Computed values

Q: What does r²SCAN+rVV10 give for PtAlF6 (C2/m) (lattice parameters set to PtInF6 values) (remark: without LO-TO splitting)?
A: The highest zone-center phonon frequency is 656 cm⁻¹.

Q: What does PET-OMAD-S (machine-learned potential) give for BaSr3Cl4Br4 (I4mm)?
A: The formation energy is -2.42 eV per atom.